Computed values

| Crystal | Symmetry | Method | Result |
|---|---|---|---|
| Hf₂TiSe₃Te₃ | No. 156 | MS-PBEl | mean density of states in a window of roughly ±0.2 eV centred on EF 0.253 states/eV per atom |
| Hf₃VCo₂Ge₃ | No. 38 | GGA-PBEsol | E_f -0.66 eV per atom |
| WCo₄Ga₃ | No. 123 | HSE | theoretical bandgap 0.00 eV |
| Cd₅BeS₃Se₃ | No. 156 | GGA-PBEsol | E_f -0.55 eV per atom |